Calculated properties

Within TASK, tetragonal Cs₂SrCdBi₂ (space group P-4m2) is found to have a mean electron mass of 0.19 electron masses. hexagonal Y₂CS (space group P6₃/mmc) was studied in DFT-HSE06 (remark: without LO-TO splitting), where its top optical phonon equals 564 cm⁻¹. Within DFT-HSE06, rhombohedral Sn₃CdSSe₃ (space group R3m) (at the lattice parameters of Pb₃CdSSe₃) (remark: doubtful: a control may not isolate what it is meant to, or may not be quite as described) is found to have a calculated band gap of 0.7 eV. rhombohedral InGeTe (space group R-3m) was studied in r2SCAN+rVV10 (remark: without LO-TO splitting), where its top optical phonon equals 256 cm⁻¹. orthorhombic TaVPt₆ (space group Cmmm) ((001) plane strained biaxially by +0.8%) was studied in PBEsol+SOC, where its calculated band gap equals 0.0 eV. Within DFT-PBEsol, monoclinic K₂Cd₂SSe₂ (space group C2/m) is found to have an energy of formation of -0.9 eV per atom. monoclinic Zn₄AsPN₆ (space group Cm) (+2% biaxial strain in (010), no Poisson relaxation) was studied in DFT-r2SCAN, where its static permittivity equals 12. Within DFT-r2SCAN, Mg2La2Ag3AuGa2 (space group C2) is found to have an energy of formation of -0.4 eV per atom. rhombohedral LiGeP (space group R3m) was studied in DFT-PBEsol (remark: doubtful), where its mean electronic relative permittivity equals 10.68 and its long-wavelength refractive index (mean over directions) equals 3.268. Within DFT-HSE06, tetragonal Ti₃RuCN₃ (space group P4mm) (at the lattice parameters of Ti₃NbCN₃) is found to have a density of states within about 0.2 eV of the Fermi level of 0.170 states/eV per atom. rhombohedral ordered Cd₀.₈Mg₀.₂S₀.₈Se₀.₂ (space group R3m) was studied in DFT-HSE06, where its calculated smallest direct gap equals 1.845 eV. Within DFT (LDA), SrAuO2 (space group C2/m) (remark: doubtful: it includes the strain energy of another functional's geometry) is found to have an energy of formation of -1.9 eV per atom. Within HISS, monoclinic AlGaSe₃ (space group Cc) (remark: doubtful) is found to have a mean electron mass of 0.41 electron masses. Nb3Mo3Al2 (space group Pmm2) was studied in DFT-r2SCAN, where its calculated band gap equals 0.0 eV. Tb2O2S (space group P-3m1) was studied in DFT-HSE06, where its net moment equals 2.4 μB per atom. Within DFT-HSE06, BaCu2P2 (space group P4/nmm) is found to have a density of states within about 0.2 eV of the Fermi level of 0.318 states/eV per atom, a shear modulus (Hill average) of 45.38 GPa, a Young's modulus (Hill average) of 114.2 GPa, an elastic constant C11 of 125.0 GPa, an elastic constant C12 of 63.13 GPa and an elastic constant C13 of 54.56 GPa.